formula; symmetry; case; method; minimum Ag–Ag nearest-neighbor distance [Å]; minimum interatomic distance r_min for Ag-Mo pairs [Å]; minimum Mo–Mo nearest-neighbor distance [Å]
cubic Mo (molybdenum); Im-3m; silver atoms randomly occupying molybdenum lattice sites, defect-to-lattice-site ratio 12.0:100; PBEsol; 2.66; 2.70; 2.48